## AlBTa2 (P63/mmc, No. 194)
DFT-r2SCAN results
rigidity modulus: 127 GPa
Young's modulus E: 309 GPa
Poisson's ratio: 0.22
crystal density: 11 g cm⁻³
bulk modulus B: 181 GPa
universal anisotropic index: 0.18

## CsSrBiBr6 (P312)
r2SCAN+rVV10 shifted to the HSE06 gap results
long-wavelength index of refraction: 1.85
electronic contribution to the dielectric constant: 3.41
n at 589 nm: 1.91
double refraction at long wavelengths: 0.002
589 nm birefringence: 0.003
Abbe no.: 18